Simulation summary

SrPd3Al2 [Cmcm, No. 63] | r2SCAN | energy of formation: -0.81 eV per atom
Mn2CuZn12 [Pmmm] | r2SCAN | field gradient Vzz (Mn): -3.83 ×10²¹ V/m² | field gradient's asymmetry (Mn): 0.42 | quadrupole coupling size (Mn): 30.6 MHz | highest NQR line (Mn): 8.88 MHz | field gradient Vzz (Cu): 1.28 ×10²¹ V/m² | field gradient's asymmetry (Cu): 0.91
Pb(XeF2)3(PF6)2 [C2/m, No. 12] | r2SCAN+rVV10 | electron mass within layers: 1.2 m_e | electron density of states mass: 2.3 m_e | effective density of conduction states at 300 K: 8.9e+19 per cm³ | distance to the next conduction band: 0.02 eV | hole mass: 3.1 m_e | hole mass within layers: 2.5 m_e
Sr2La4Bi3O2 [I4/mmm, No. 139] | r2SCAN+rVV10 | shear modulus: 31.0 GPa | Young's modulus: 78.8 GPa | Poisson ratio: 0.27 | density: 7.07 g/cm³ | hydrostatic bulk modulus: 57.1 GPa | universal anisotropy index: 0.08
C16H21BrO [P21, No. 4] | r2SCAN+rVV10 | energy above hull: 150 meV/atom | cohesive energy: 4.64 eV/atom | density: 1.47 g/cm³
La5Ru2Pd [I4/mcm, No. 140] | r2SCAN | states at the Fermi level: 0.68 per eV per atom
InTaSe4 [C2/m, No. 12] | r2SCAN+rVV10 | colour CIELAB (L*): 72 | colour CIELAB (a*): -4 | colour CIELAB (b*): 14 | colour CIELAB (C*): 15
Sr2NiBiN [P4/mmm, No. 123] | r2SCAN | reflectance (450 nm): 36 % | reflectance (550 nm): 47 % | reflectance (633 nm): 48 % | reflectance (650 nm): 49 %